Task: estimate the hybrid DFT (HSE06) result for Sn2Cd2S3Se (Pmm2, #25) (constrained to the Pb2Cd2S3Se lattice).
Answer: theoretical Eg (direct) 1.204 eV and median ħω of optical transitions 5.042 eV